Calculated properties

compound & case & theory & remark & result \\
\hline
a Si dangling bond (backed by two Si and one O) near the interface of HfO2/SiO2 on Si(001) & 0.5 Å into the Si from interface 4, the lower (001) face of Si against SiO2, total charge +1, reaction: Si-H + H on an anion → bare Si + H2 & DFT-HSE06 & one path at one site in one model; the reactants have a lower arrangement; this method missed its lab check & energy of the initial state relative to the neutral dangling bond alone, H2 in the gas and a hole at the valence edge of Si -0.69 eV \\
Si dangling bond (backed by two Si and one O) near the interface of SiO2 on Si(001) (model 3) & 0.7 Å into the Si from interface 2, total charge +1, reaction: Si-H + H on an anion → bare Si + H2 & DFT-HSE06 & one path at one site in one model; the H2 is bound to the site; this method missed its lab check & energy of the initial state relative to the neutral dangling bond alone, H2 in the gas and a hole at the valence edge of Si -0.25 eV; energy of the transition state relative to the neutral dangling bond alone, H2 in the gas and a hole at the valence edge of Si -0.04 eV; energy of the final state relative to the neutral dangling bond alone, H2 in the gas and a hole at the valence edge of Si -0.09 eV \\